Computed values

| formula | symmetry | system | method | remark | result |
|---|---|---|---|---|---|
| BaSrHgSn | F-43m | - | r2SCAN | - | cell volume per atom 35.2 Å^3/atom |
| CsCl-type LaIn | Pm-3m | - | r2SCAN+rVV10 | - | enthalpy of formation -0.64 eV per atom |
| Gd4Al4O11 | Pm, no. 6 | - | HSE06 | - | calculated band gap 2.41 eV |
| CsBa2Pd2Si15 | I-4m2, no. 119 | - | r2SCAN | - | calculated band gap 0.00 eV |
| ScAlN2 | R-3m, no. 166 | - | r2SCAN+rVV10 | - | net spin moment 0.00 μB per atom |
| CaTe2 | Pa-3, no. 205 | temperature: 300 | Boltzmann equation in PET-MAD, on a structure that the potential relaxed and DFT didn't | - | Tr(κ_L)/3 at room temperature (BTE, ML interatomic potential) 0.87 W/m·K; phonon thermal conductivity in the direction of highest conductivity at room temperature from Boltzmann transport calculations with an ML potential 0.87 W/m·K; smallest principal value of the MLIP-based BTE lattice thermal conductivity tensor at room temperature 0.87 W/m·K; highest-to-lowest directional ratio of lattice thermal conductivity κ_l at room temperature obtained by solving the BTE with a machine learning potential (MLP) 1.00; MLIP-BTE average κ_lat at room temperature with no isotope scattering 0.88 W/m·K; average fractional linewidth Γ/ω at room temperature from the phonon BTE with an ML potential 2.89 % |
| B2P2O7F2 | P-3, no. 147 | - | r2SCAN | - | K_0 31 GPa |
| Sc2Tc3Ni | R-3m, no. 166 | - | r2SCAN | - | formation energy with respect to competing phases 11 meV per atom; D(E_F) 0.82 per eV per atom |
| BaCu2As4 | I4/mmm, no. 139 | - | r2SCAN+rVV10 | - | calculated band gap 0.00 eV |
| Cu4Si3O8 | R-3m, no. 166 | - | r2SCAN+U | - | modulus of rigidity 89 GPa; modulus of elasticity 231 GPa |
| KMn4O8 | Cm, no. 8 | element: K | r2SCAN, harmonic | - | r2SCAN wavenumber of the lowest Γ-point optical phonon (negative when imaginary) 87 cm⁻¹; frequency of the top phonon branch at Γ at the r2SCAN level, ignoring LO-TO splitting 773 cm⁻¹; lowest wavenumber of the cell-doubling phonons calculated with r2SCAN (negative if imaginary) 43 cm⁻¹; r2SCAN most negative phonon frequency (0 if no imaginary modes) 0 cm⁻¹; r²SCAN maximum phonon frequency ω_max 783 cm⁻¹; average phonon frequency ⟨ω⟩ calculated with r2SCAN 399 cm⁻¹ |
| NF3 (nitrogen(III) fluoride) | P-1, no. 2 | - | r2SCAN+rVV10 | - | density ρ 2.32 g cm⁻³; formation energy with respect to competing phases -494 meV per atom; cohesive energy 2.44 eV per atom |
| Na4F | R-3m, no. 166 | spin-orbit: if heavy | r2SCAN | - | line resistivity at 8 nm linewidth and 300 K (square cross-section, r2SCAN with any spin-orbit coupling correction) 14.1 μΩ·cm |
| Fe4Co8Ga3Si | R-3m, no. 166 | - | r2SCAN | - | net spin moment 1.32 μB per atom |
| antifluorite dirhodium phosphide | - | - | r2SCAN | - | α²F-weighted log-average phonon energy from r2SCAN 20.0 meV; twice the first moment of the Eliashberg function α²F(ω) in r2SCAN 129 meV² |
| FrH (francium hydride) | Fm-3m, no. 225 | - | r2SCAN | - | calculated Kane energy parameter of the lowest vertical band-to-band transition 1.39 eV |
| AgGa2Ge2As5 | C2, no. 5 | temperature: 300, grain: 50 | Boltzmann equation in r2SCAN | without scattering by electrons; metallic, and in good metals electrons carry most of the heat; the lattice part leaves out scattering by electrons, so may be too high | orientation-averaged phonon thermal conductivity at room temperature from r²SCAN Boltzmann transport calculations 7.71 W/m·K; lowest directional κ_L at room temperature (r2SCAN, phonon BTE) 7.55 W/m·K; lattice thermal conductivity anisotropy ratio κ_max/κ_min at room temperature (BTE, r2SCAN) 1.05; average lattice thermal conductivity at room temperature for a grain size of 50 nm (r2SCAN) 2.6 W/m·K |
| Cd2Si3Se7S | Cm, no. 8 | - | r2SCAN | - | cell volume per atom 30.1 Å^3/atom |
| TlPbZrTaO6 | R3m | - | HSE06 | - | net spin moment 0.00 μB per atom |
| ScAl5C4O | R3m, no. 160 | - | r2SCAN+rVV10 | - | enthalpy of formation -0.83 eV per atom |
| Ag2MgSiTe4 | Pc, no. 7 | - | r2SCAN | - | density ρ 5.16 g cm⁻³; formation energy with respect to competing phases 3 meV per atom; cohesive energy 3.00 eV per atom |
| CdGa2O4 (cadmium gallate) | R3m, no. 160 | (01-15) surface | PBEsol | - | specific surface energy 0.95 J/m² |
| GdFeNi2Cu2 | Cmmm | (041) surface | r2SCAN | - | specific surface energy 1.78 J/m² |
| MnCo6As4 | P-6m2 | (11-21) surface | r2SCAN | - | specific surface energy 1.34 J/m² |
| BiO2 (bismuth tetroxide) | C2/c, no. 15 | temperature: 300, grain: 50 | r2SCAN+rVV10 | - | highest principal lattice thermal conductivity (LTC) at room temperature from an r2SCAN phonon BTE calculation 6.41 W/m·K; r2SCAN-BTE orientationally averaged lattice thermal conductivity at room temperature in the isotopically pure limit 4.88 W/m·K; four-phonon scattering fraction for heat-carrying modes at room temperature from the Boltzmann transport equation with r2SCAN 8.9 %; phonon MFP at 50% of cumulative κ_L at room temperature from the Boltzmann transport equation with r2SCAN 19.4 nm; lattice thermal conductivity along the a axis at room temperature from the Boltzmann transport equation with r2SCAN 5.57 W/m·K; κ_lat,b (300 K, BTE, r2SCAN) 4.29 W/m·K |
| InAs2Se6 | C2/c, no. 15 | (001) surface | r2SCAN+rVV10 | - | WF 5.53 eV |
| MnPdPt2O6 | Cmmm, no. 65 | temperature: 300, mass of: Pt, mass: 106.0 | Boltzmann equation in r2SCAN+U, with Pt's mass set to 106 | without scattering by spins | r2SCAN+U Boltzmann-transport lattice thermal conductivity κ_lat at room temperature, averaged over x, y and z, with the mass of one element artificially changed 28.06 W/m·K; lattice thermal conductivity along the most conductive direction at room temperature from the Boltzmann transport equation (r2SCAN+U, atomic mass of one element changed) 36.24 W/m·K; smallest principal value of the lattice thermal conductivity tensor at room temperature from the Boltzmann transport equation with r²SCAN+U and a modified mass for one element 21.59 W/m·K; ratio of κ_ph in the most conductive direction to that in the least conductive at room temperature with one element assigned a different mass (BTE, r2SCAN with Hubbard U) 1.68; mean lattice thermal conductivity κ_l at room temperature with all elements monoisotopic and one assigned a different mass (Boltzmann transport, r2SCAN with a Hubbard U) 28.61 W/m·K; a-axis phonon thermal conductivity κ_ph at room temperature (Boltzmann transport, r2SCAN with Hubbard U, one element's mass artificially changed) 26.35 W/m·K |
| Mg8Cu2AgIn3 | P4/mmm, no. 123 | - | the RPA on formation and cohesion (on r2SCAN's orbitals) | from fcc In | RPA-calculated E_form -0.09 eV per atom |
| CaGeO3 perovskite | Pnma | - | DD-RSH-CAM with spin-orbit coupling | - | calculated band gap 5.13 eV |
| InWO4 | C2/m, no. 12 | - | an independent-particle absorption spectrum (r2SCAN, shifted to G0W0's gap) | - | calculated blueshift of the optical absorption onset from the electronic band gap 0.36 eV; 589 nm birefringence 0.625; optical constant n at 589 nm 2.48 |
| YZr2Ni3InBi2 | Imm2, no. 44 | - | r2SCAN+rVV10 | - | enthalpy of formation -0.61 eV per atom |
| KNaLi2Mg2Si2S8 | Pca21 | - | r2SCAN+rVV10 | - | net spin moment 0.00 μB per atom |